Computed values

* freestanding (100)-oriented rutile TiO₂ (P42/mnm) film 6 cation layers thick, p(2×2), 1 × (3 O → 2 N) per face per 54 Å² cell: r2SCAN+rVV10 (remark: not checked against measurements) polar displacement of the cations relative to the anions in the film's middle (in-plane magnitude) 0.037 Å, polar displacement of the cations relative to the anions in the film's middle (out-of-plane magnitude) 0.001 Å